{"formula": "Sc3Ni4Al2", "sg": "C2/m", "xc": "r2SCAN", "heat of formation [eV atom⁻¹]": -0.55}
{"formula": "Sn₆Ga₂Ba", "sg": "P4/mmm", "xc": "r2SCAN", "heat of formation [eV atom⁻¹]": -0.09}
{"formula": "IrCoSe₆", "sg": "P1̄", "xc": "r2SCAN", "heat of formation [eV atom⁻¹]": -0.21}
{"formula": "Nb₃S₄", "sg": "C2/m", "xc": "r2SCAN", "heat of formation [eV atom⁻¹]": -1.25}
{"formula": "Ba2YTi3O8", "sg": "P4/mmm", "xc": "r²SCAN+U", "heat of formation [eV atom⁻¹]": -3.30}
{"formula": "TiLaB₄", "sg": "P6/mmm", "xc": "r2SCAN", "heat of formation [eV atom⁻¹]": -0.69}
{"formula": "Pd₄SiAs", "sg": "Pnma", "xc": "r2SCAN", "heat of formation [eV atom⁻¹]": -0.56}
{"formula": "Th₂BaS₅", "sg": "P2₁/c", "xc": "r²SCAN+rVV10", "heat of formation [eV atom⁻¹]": -2.42}
{"formula": "C₁₇H₁₃F₄NO", "sg": "P1̄", "xc": "r²SCAN+rVV10", "heat of formation [eV atom⁻¹]": -0.33}
{"formula": "CuPd₂V", "sg": "I4/mmm", "xc": "r2SCAN", "heat of formation [eV atom⁻¹]": -0.24}
{"formula": "ZrPu₂Cs₃S₆", "sg": "C2/m", "xc": "r²SCAN+rVV10", "heat of formation [eV atom⁻¹]": -1.88}
{"formula": "Zr₃Hf₂", "sg": "C2/c", "xc": "r2SCAN", "heat of formation [eV atom⁻¹]": 0.01}